Calculated properties

Within r²SCAN, Li2PtSi3 (P63/mmc) is found to have a shear modulus of 68 GPa and a Young's modulus of 170 GPa. Within r2SCAN+rVV10, AlHI₂ (P2₁, no. 4) is found to have a shear modulus of 5 GPa and a Young's modulus of 12 GPa.